* 4H-silicon carbide [P63mc, no. 186], pair made of a F interstitial and a Si vacancy defect, 4H polytype, charge -1, spin 1, on the hexagonal site of Si, about Cs symmetry, nucleus: Si with 4 C at 1.82 to 1.90 Å, 1.82 Å from the atom with the most spin, mean of 4 alike: r2SCAN on HSE06 geometries (remark: the isotropic part lacks core polarization) isotropic ²⁹Si hyperfine coupling a 12.2 MHz, axial ²⁹Si hyperfine coupling b (A∥ = a + 2b) 0.24 MHz